We ran rev-vdW-DF2 on MoOCl3 on B-precovered Mo(110) (23.2 B/nm²) (periodic surface cell of 1.12 square nanometres) and found that its shortest bond from adsorbate Mo to surface B is 2.17 Å, its shortest bond from adsorbate Mo to surface Mo is 3.17 Å, its shortest bond from adsorbate Cl to surface B is 1.90 Å, its shortest bond from adsorbate O to surface B is 1.49 Å, its longest Mo-Cl bond length within the adsorbate is 2.52 Å and its Mo-O bond length within the adsorbate is 2.09 Å.